Calculated properties

formula, space group, case, lab value, method, bulk modulus [GPa]
N8 Pb1 Si5, #6, -, -, PET-OMAD-S+D3(BJ) (machine-learned potential), 161
cubic SrTiO3, Pm-3m, -, "bulk modulus = 176 GPa (tausonite, powder, isothermal, static compression)", PBE, 169
Ti, #225, -, "Ti (α (hcp), P63/mmc): bulk modulus = 108.4 GPa (293 K)", CHGNet 0.3.0 (machine-learned potential), 84
Co1 Cr1 Ru1 Si1, #216, -, -, PBEsol, 261
periclase (MgO), -, -, "bulk modulus = 160 GPa (periclase, single crystal, 298 K, adiabatic)", r2SCAN, 171
cristobalite-type GeO2, #92, -, GeO2 (amorphous): bulk modulus = 24 GPa (adiabatic), MACE-MPA-0 (machine-learned potential), 18
AuCu3-type ScIn3, #221, -, -, PET-OMat-S (machine-learned potential), 54
Fe1 Sb1 V1, #216, cell parameters taken from NbFeSb, -, WC, 117
wurtzite BeSe, P63mc, -, BeSe (F-43m): bulk modulus = 92.2 GPa, GFN1-xTB (tight binding), 89
Cs2 S4 Si1, #12, -, -, PET-MAD-S 1.6 (machine-learned potential), 15
As2 Cr1 V1, #164, -, -, PET-OMat-S (machine-learned potential), 75
Ge1 Nb1 Si3 W1, #8, -, -, MACE-MPA-0 (machine-learned potential), 207